Rb2NbI6 (Fm-3m) | LDA | density of electronic states g(E) within roughly 0.4 eV on either side of the Fermi level 0.647 states/eV per atom
ordered In0.5Al0.5As (No. 156) | r2SCAN | calculated largest eigenvalue gap in the neighborhood of the Fermi level 1.081 eV | calculated energy of the lowest unoccupied state relative to the highest occupied state 1.081 eV
Al2Ga2SbP3 (No. 6) | SevenNet-0 (machine-learned potential) | ΔEf -0.4 eV/atom
Mn6Ge2P (No. 189), neutral missing Ge atom (v_Ge), 27 atoms per supercell | PBEsol (remark: doubtful: it relaxed to a cell whose proportions differ from the given one's by over 8%) | density of electronic states g(E) within roughly 0.4 eV on either side of the Fermi level 0.900 states/eV per atom | spin polarization P close to the Fermi level 33.00 % | net spin magnetization integrated over the cell 24.76 Bohr magnetons | largest on-site spin moment 2.814 Bohr magnetons
Cu8GaAl2 (P-1) | PBEsol (remark: doubtful: it relaxed to a cell whose proportions differ from the given one's by over 8%) | ΔEf -0.2 eV/atom
IrW(110) surface (No. 123), 5.8-Å-thick slab | r2SCAN+SOC | vacuum work function 4.8 eV
BiLaCa2O6 (No. 148), substitutional S on the O site (S_O), 2.38% S doping | r2SCAN+rVV10 | calculated largest eigenvalue gap in the neighborhood of the Fermi level 2.459 eV | calculated energy of the lowest unoccupied state relative to the highest occupied state 2.459 eV
SrIr6SiAs3 (P-6m2), neutral Ir vacancy (10-fold site), 33-atom cell | PBEsol | density of electronic states g(E) within roughly 0.4 eV on either side of the Fermi level 0.399 states/eV per atom
vacancy-ordered double perovskite PdRb2Br6(110) surface (No. 225), 3.6-Å-thick slab | HSE06 | calculated electronic band gap 2.2 eV
Mg2RhAu (P4/mmm), Cu substituting for Au, 1 in 8 | HSE12s | density of electronic states g(E) within roughly 0.4 eV on either side of the Fermi level 0.239 states/eV per atom
Hg2NaKBr6 (No. 148) | HSE06 | volume 36 Å^3/atom
Ga3Zn8Sr3 (No. 2) | optB88-vdW | density of electronic states g(E) within roughly 0.4 eV on either side of the Fermi level 0.424 states/eV per atom
GaTa4B (No. 124) | HSE06 (remark: doubtful: it includes the strain energy of another functional's geometry) | ΔEf -0.5 eV/atom
SnTaS2Se2 (No. 164), substitutional N on the S site (N_S), 1 out of 8 | OFR2 (remark: doubtful: it includes the strain energy of another functional's geometry) | energy of substitution 2.1 eV
YbAg2Si2 (I4/mmm), (100) surface, 8.3 Å film | HSE06 | calculated electronic band gap 0.0 eV
PtSnHfSe6 (No. 8) | r2SCAN+D3(BJ)-ATM (remark: doubtful) | electron band mass 1.05 m_e
Ga2InAlPSb3 (No. 6) | PBEsol | incompressibility 54 GPa
LiFePb2O6 (R3), neutral O vacancy (next to 1 Fe), 40-atom cell, from the pure elements | LDA (remark: doubtful: it includes the strain energy of another functional's geometry) | defect formation energy 2.1 eV
Ga2AlIn3P6 (No. 8) | evGW@r2SCAN | calculated electronic band gap 2.0 eV
LaSeO3F (P-1), (100) surface, 9.2 Å film | HSE06 | conduction band minimum below the vacuum level 2.0 eV
SnGeSi10 (No. 156), substitutional C on the Si site (C_Si) (site 9 of 10), 1 out of 40 | r2SCAN+SOC | energy of substitution 2.2 eV
Co2MoSi3 (R3m), (11-20) surface, 5.7 Å film | HSEsol | calculated minimum direct energy gap 0.276 eV
Pt2HfS6 (No. 148), substitutional Bi on the Hf site (Bi_Hf), 1 out of 4 | HSE06+D3(BJ) (remark: doubtful) | calculated largest eigenvalue gap in the neighborhood of the Fermi level 0.584 eV | net spin magnetization integrated over the cell 1 Bohr magnetons
Sc6As3PS2 (C2/m), neutral P-on-As antisite (site 1 of 2), 36-atom cell | SG4 | density of electronic states g(E) within roughly 0.4 eV on either side of the Fermi level 0.306 states/eV per atom